Simulation summary

At the B3LYP-D4/C-PCM with no outer waters level, [Ba(NH₃)(OH)(H₂O)₆]+ in aqueous media (distorted dodecahedral, singlet) shows a Ba–N distance to coordinated ammonia of 2.920 Å, a bond distance between barium and the hydroxyl oxygen of 2.659 Å, a d_min(Ba–OH2) of 2.825 Å and a longest Ba–O(aqua) distance of 3.023 Å.